- K2PtCl6-type potassium hexahydridosilicate: DFT (r2SCAN) density 1.60 g/cm³, energy above competing phases -84 meV/atom, cohesive energy 2.52 eV/atom
- rhombohedral K$_{7}$Li$_{6}$Be$_{6}$PF$_{30}$ [R3]: r²SCAN+rVV10 volume 16 Å³/atom
- rhombohedral TaSr$_{3}$LiO$_{6}$ [R$\bar{3}$c]: DFT (r2SCAN) electronic permittivity 3.69, lowest optical vibration at Γ 78 cm⁻¹, highest vibration at Γ, with the longitudinal shift 748 cm⁻¹
- tetragonal Cd$_{4}$CsAs$_{3}$ [P4/mmm], temperature: 300: Boltzmann equation in PET-MAD, on a structure that the potential relaxed and DFT didn't share of the lattice thermal conductivity that is tunnelling between modes at 300 K by the Boltzmann equation in a learned potential 11 %, share of the heat-carrying phonons' scattering that is by four-phonon collisions at 300 K by the Boltzmann equation in a learned potential 16 %, free path beyond which half of the heat is carried at 300 K by the Boltzmann equation in a learned potential 10.4 nm
- tetragonal NaICl$_{4}$ (sodium tetrachloroiodate) [I4/mcm]: r²SCAN, of the electrons alone, at long wavelengths refractive index 1.979, birefringence 0.300
- Rb2TiSe3 [Cmcm]: r²SCAN+rVV10 static dielectric constant 12
- orthorhombic In$_{2}$Ca$_{4}$N [Cmmm]: r²SCAN+rVV10, for the best-conducting or the mean polarisation (remark: above a zero of ε1 at 0.82 eV that is too damped to count) energy of the lowest plasmon for the best-conducting or the mean polarisation 10.78 eV
- zincblende silver iodide: DFT (r2SCAN) electronic permittivity by r2SCAN 4.71 [experiment: electronic permittivity 4.9 (zincblende)]
- CsGe2SiP3 [Pmc21]: DFT (r2SCAN) electronic permittivity 6.94
- orthorhombic NaTe [Cmcm]: r²SCAN, of the electrons alone, at long wavelengths birefringence 1.138, refractive index 2.657
- tetragonal In$_{2}$CaTe [P4/mmm]: DFT-PBEsol magnetic moment 0.0 μB/atom
- trigonal Ag$_{2}$LiCs$_{3}$Te$_{3}$ [P3m1]: r²SCAN+rVV10 static dielectric constant 8
- hexagonal PtBaP [P$\bar{6}$m2]: optB86b-vdW density 8.39 g/cm³, energy above competing phases 68 meV/atom, states at Fermi level 0.52 per eV per atom
- cubic NaK$_{3}$F$_{4}$ [Pm$\bar{3}$m]: r²SCAN, of the electrons alone, at long wavelengths refractive index 1.383, birefringence 0.000
- monoclinic LiScC$_{2}$N$_{4}$ [C2/m]: r²SCAN+D4 static dielectric constant 13
- hexagonal zinc selenide: hybrid DFT (HSE06) magnetic moment 0.0 μB/atom
- tetragonal Y$_{4}$Nb$_{3}$O$_{16}$As [P$\bar{4}$]: r²SCAN+rVV10 volume 12 Å³/atom
- hexagonal Tl$_{3}$BO$_{3}$ (thallium(I) orthoborate) [P6$_{3}$/m]: DFT (r2SCAN) density-of-states mass of the electrons 0.39 mₑ, electron mass in the lightest direction 0.35 mₑ, electron mass in the heaviest direction 0.49 mₑ, electrons' distance to the next band at their edge 0.26 eV, density-of-states mass of the holes 2.65 mₑ, hole mass in the lightest direction 1.21 mₑ
- tetragonal InPd$_{2}$Li [I4/mmm]: DFT (r2SCAN) energy above competing phases -60 meV/atom, states at Fermi level 0.23 per eV per atom
- hexagonal NaPF$_{6}$ (sodium hexafluorophosphate) [P6$_{3}$]: r²SCAN+rVV10 static dielectric constant 3
- hexagonal TcZr$_{6}$As$_{2}$ [P$\bar{6}$2m]: phonons alone in r²SCAN, at 300 K mean free path of electrons at 300 K in r2SCAN 1.7 nm
- rhombohedral Pd$_{3}$Na$_{8}$As [R$\bar{3}$m]: DFT (r2SCAN) mean ε2 of the transitions between bands from 800 to 2500 nm 20.0, mean absorption of a small sphere in water from 700 to 1350 nm 13.2 μm² per μm³, mean absorption of a small sphere in water from 400 to 700 nm 30.7 μm² per μm³
- NaSH [Imm2]: r²SCAN+rVV10, averaged at 300 K mean hole mass 1.45 mₑ
- tetragonal AuPd$_{11}$Ac$_{4}$ [I4/mmm]: DFT (r2SCAN) density 11.85 g/cm³, energy above competing phases 50 meV/atom, cohesive energy 4.66 eV/atom, states at Fermi level 0.20 per eV per atom